compound, case, method, remark, result
"Gd-substituted Al0.75Sc0.25N in the layered hexagonal phase, kept flat, with Gd at 16.7% cation-site occupancy", "unstressed, disorder represented by a single Al28Sc12Gd8N48 quasirandom cell", LDA, not checked against measurements, lattice constant a 3.493 Å; lattice constant c 4.412 Å
hydrogenated a-SiCN containing 21 atom % H (Si46N32C26H28 supercell), one Kr atom, transition-state theory on PBE0-D3(BJ) on r2SCAN+rVV10 geometries, not checked against measurements; the glass is a bond-switching model; uncertain by an order of magnitude or more; a real film may be far more permeable, "log10 of the permeability in mol/(m s Pa) (dilute gas, 25 °C, median over 5 cells) -69.4; log10 of the permeability in mol/(m s Pa) (dilute gas, 200 °C, median over 5 cells) -49.1; log10 of the permeability in mol/(m s Pa) (dilute gas, 400 °C, median over 5 cells) -38.8"
Pca2₁ HfO2 with 3.12% Y on cation sites and 1.56% F on anion sites, "0 GPa, one Hf31YO63F quasirandom supercell, spatially uniform +P to −P switching, tetragonal pathway", r2SCAN+rVV10, not checked against measurements, "switching barrier 82.9 meV per formula unit; energy of the reversed state relative to the start, with the dopants left in place 3.2 meV per formula unit; spontaneous polarization (half the charge switched along c) 52.0 μC/cm²"
pristine Ru(0001), "C atom (bonded to 3 H and Si; one of 6 alike) of intact adsorbed SiMe3(NHSiMe3), surface concentration Γ = 0.99 nm⁻²", r2SCAN ΔSCF on r2SCAN+rVV10 geometries, "not checked against measurements; at best metastable, as a reacted form is lower; the hole is probably overscreened in this small cell; a charge-transfer final state, so the main line may lie higher", "core-level C 1s binding-energy shift (relative to C bonded to 3 H and Si in gaseous SiMe3(NHSiMe3), after adding the adsorbate-free surface's work function) 0.18 eV; final-state (screening) part of the C 1s shift (relative to C bonded to 3 H and Si in gaseous SiMe3(NHSiMe3), after adding the adsorbate-free surface's work function) -1.05 eV"
rearranged model of OH-containing a-SiO2 with HCl adsorbed at an areal density of 0.7 nm⁻², surface area of 1.45 nm² per cell, RPBE//r2SCAN+rVV10, one patch of a glass that a learned potential made, shift of the vacuum level from the unmodified surface (against the potential deep in the slab) 0.28 eV
a-GaZnO (Ga:Zn = 5:1), "O atom (bonded to 2 Ga and 1 Zn at 1.89 to 1.91 Å), defect-free, melt-quenched sample 1", LAK on r2SCAN geometries, such values missed their lab check; a learned potential made the glass, quadrupole coupling C_Q of ¹⁷O 3.89 MHz
Si-terminated IrSi(011) with subsurface interstitial C, "axes b < a < c, 1.3 C atoms/nm², most stable site 2.15 to 4.3 Å deep", rev-vdW-DF2, "a whole plane shifted sideways, so it may depend on the slab's size", largest displacement of a host atom 0.55 Å; strain energy of the host lattice 1.03 eV
amorphous In-Zn oxide (In:Zn = 1:2), "Zn atom (with a share of the trapped electrons; neighbours O at 1.95, 1.96 and 2.07 Å; nearest metal In at 2.58 Å; 3.04 Å from the defect) at interstitial H (charge -1; as a hydroxyl; nearest metals Zn at 2.3 Å, Zn at 2.4 Å, Zn at 2.5 Å, In at 2.8 Å and Zn at 3.0 Å)", HSE06 ΔSCF on r2SCAN geometries, "not checked against measurements; a learned potential made the glass; metals trap two of the electrons, and in HSE06 such forms are almost never as stable as charge +1; without the cell's charged background, about 0.2 eV higher per unit of positive charge", core-level Zn 2p binding-energy shift (relative to its element's mean in the defect-free film) -0.04 eV